{"compound": "CaTiP2O8", "space_group": "C2/m", "system": "neutral P vacancy, 36-atom cell", "method": "r²SCAN+D3(BJ)-ATM", "net spin moment of the cell [μB]": 1, "largest spin moment on one atom [μB]": 0.303}
{"compound": "TiS3", "system": "neutral Ti on the S site (4-fold site) in a sheet, 32 atoms/cell", "method": "DFT (r2SCAN)", "net spin moment of the cell [μB]": 2, "largest spin moment on one atom [μB]": 0.670}
{"compound": "YGaF6", "space_group": "Fm-3m", "system": "neutral Y vacancy, 32-atom cell", "method": "DFT (LDA)", "net spin moment of the cell [μB]": 3, "largest spin moment on one atom [μB]": 0.301}
{"compound": "CoCuF6", "space_group": "No. 148", "system": "Rh on the Co site, sublattice concentration 1/4", "method": "r²SCAN+rVV10", "net spin moment of the cell [μB]": 20, "largest spin moment on one atom [μB]": 3.256}
{"compound": "Hf2TiZrO8", "space_group": "No. 82", "system": "neutral Ti vacancy, 48 atoms/cell", "method": "DFT (PBEsol)", "net spin moment of the cell [μB]": 4, "largest spin moment on one atom [μB]": 0.582}
{"compound": "Ca2LaRuO6", "space_group": "No. 148", "system": "Co on the Ru site, sublattice concentration 1/4", "method": "mBEEF", "remark": "doubtful: the moment doesn't fit the electron count, so bands are partly filled on this k-mesh", "net spin moment of the cell [μB]": 10.47, "largest spin moment on one atom [μB]": 2.046}
{"compound": "WAlO4", "space_group": "C2/m", "system": "Pb substituting for Al, 1 in 6", "method": "r²SCAN+rVV10", "net spin moment of the cell [μB]": 1, "largest spin moment on one atom [μB]": 0.485}
{"compound": "spinel ZnGa2O4", "space_group": "No. 227", "system": "vanadium on the Zn site, sublattice concentration 1/4", "method": "DFT (PBEsol)", "remark": "doubtful: the moment doesn't fit the electron count, so bands are partly filled on this k-mesh", "net spin moment of the cell [μB]": 2.396, "largest spin moment on one atom [μB]": 1.827}
{"compound": "Cs3RbS2", "space_group": "No. 115", "system": "neutral Cs vacancy (site 3 of 3), 24 atoms/cell", "method": "PBEsol+D3(BJ)", "net spin moment of the cell [μB]": 0.975, "largest spin moment on one atom [μB]": 0.139}
{"compound": "Rb2MnF5", "space_group": "P4/mmm", "system": "Ge substituting for Mn, 1 in 4", "method": "DFT (r2SCAN)", "remark": "doubtful: the moment doesn't fit the electron count, so bands are partly filled on this k-mesh", "net spin moment of the cell [μB]": 4.884, "largest spin moment on one atom [μB]": 4.264}
{"compound": "Sc6InAlN8", "space_group": "No. 111", "system": "neutral Sc vacancy (site 2 of 3), 32 atoms/cell", "method": "DFT (r2SCAN)", "remark": "doubtful: two programs disagree under PBEsol", "net spin moment of the cell [μB]": 0.999}
{"compound": "In4Ga3P2As5", "space_group": "No. 160", "system": "neutral P interstitial, 42 atoms/cell", "method": "DFT (r2SCAN)", "net spin moment of the cell [μB]": 0.955, "largest spin moment on one atom [μB]": 0.179}